DFT results

## iodine in aluminum at 500 K
r2SCAN meta-GGA results
GB segregation free energy: -1.792 eV
strongest segregation energy: -2.247 eV
volume misfit of the solute atom: 18.653 Å³